## RhAsSe [P213], at 5 GPa
r2SCAN+D3(BJ) results
remark: without LO-TO splitting
top zone-centre optical mode: 296 cm⁻¹